{"compound": "Zr2VPdN", "space_group": "P4/mmm", "method": "r2SCAN+D3(BJ)-ATM", "remark": "doubtful: the cells may be in different spin or electronic states, so their differences needn't come from the stated change", "N(E) within ~0.4 eV of E_F [states/eV per atom]": 0.811}
{"compound": "Y3PtGa3Sn2", "space_group": "P31m", "method": "r²SCAN", "N(E) within ~0.4 eV of E_F [states/eV per atom]": 0.443}
{"compound": "Y2HfN3", "space_group": "I4/mmm", "system": "neutral Hf-on-Y antisite, 30-atom cell", "method": "r²SCAN", "N(E) within ~0.4 eV of E_F [states/eV per atom]": 0.192}
{"compound": "Sc2CrReCSi2", "space_group": "P1", "method": "r²SCAN", "N(E) within ~0.4 eV of E_F [states/eV per atom]": 0.530}